Mg4Nb2Se9 (space group P6_3/m) | MACE-MPA-0+D3(BJ) (machine-learned potential) | V/N: 23.3 A^3/atom
Mn3Pt7 (space group C2/m), uniaxial [010] strain of -3% | DFT-r2SCAN | V/N: 14.9 A^3/atom